Simulation summary

Formula & Case & Method & Remark & Cation interlayer relaxation Δd_1,2 vs. bulk (counted from the P+ surface) [%] & Cation interlayer relaxation Δd_2,3 vs. bulk (counted from the P+ surface) [%] & Cation interlayer relaxation Δd_3,4 vs. bulk (counted from the P+ surface) [%] & Cation interlayer relaxation Δd_4,5 vs. bulk (counted from the P+ surface) [%] & Cation interlayer relaxation Δd_5,6 vs. bulk (counted from the P+ surface) [%] & Cation interlayer relaxation Δd_6,7 vs. bulk (counted from the P+ surface) [%] \\
\hline
a free-standing (101) film of 12 cation layers cut from polar orthorhombic (Pca21) Hf0.5Zr0.5O2 & polar axis c, Hf and Zr in alternate planes, bare & r2SCAN+rVV10 & this method missed its lab check; it may have no barrier to the lower form; only metastable & -26.0 & 13.4 & -5.7 & 1.7 & 0.7 & 1.0 \\